With HSE, we obtain for a N(As) center in luzonite-type Ga3AlAs4 (alloy with an ordered atomic arrangement) a sole stable charge state of 0.00 e.
With DD-RSH-CAM, we obtain for Se on Te's site in rhombohedral Sb2Te3 (space group R-3m) (on the 3a site with 6 Sb neighbours at a mean 3.17 Å) (remark: this method missed its lab check) a sole stable charge state of 0.00 e.
With DD-RSH-CAM, we obtain for a La(Bi) center in rhombohedral Bi2Se3 (space group R-3m, no. 166) (remark: this method missed its lab check) a sole stable charge state of 0.00 e.
Calculations on a B(Ga) center in Al1 Ga3 P4 (space group P-43m, no. 215) (alloy with an ordered atomic arrangement) with DD-RSH-CAM yield a sole stable charge state of 0.00 e.